Simulation summary

According to r²SCAN+rVV10, hexagonal Cs₃Fe₂Cl₉ in P6₃/mmc, hexagonal has a ΔE for Cl₂ release of 3.16 eV per molecule and a mass loss as Cl₂ in the first decomposition step of 8.5 %.
At the r²SCAN level, monoclinic K₂PbCl₆ in P2₁/c, monoclinic (species: Cl2, start: crystal) shows a ΔE for Cl₂ release of 0.60 eV per molecule and a mass loss as Cl₂ in the first decomposition step of 14.2 %.
At the r²SCAN+rVV10 level, vacancy-ordered double perovskite Rb₂PdCl₆ in Fm3̄m, cubic (species: Cl2) shows a ΔE for Cl₂ release of 1.81 eV per molecule and a mass loss as Cl₂ in the first decomposition step of 14.5 %.
According to r²SCAN+rVV10, tetragonal BaFe₂Cl₈ in I4̄, tetragonal has a ΔE for Cl₂ release of 2.33 eV per molecule and a mass loss as Cl₂ in the first decomposition step of 13.3 %.
At the r²SCAN+rVV10 level, monoclinic SrPdCl₆ in C2/c, monoclinic shows a ΔE for Cl₂ release of 1.00 eV per molecule and a mass loss as Cl₂ in the first decomposition step of 8.7 %.
According to r²SCAN+rVV10, rhombohedral ZnPdCl₆ in R3, rhombohedral has a ΔE for Cl₂ release of 1.01 eV per molecule and a mass loss as Cl₂ in the first decomposition step of 9.2 %.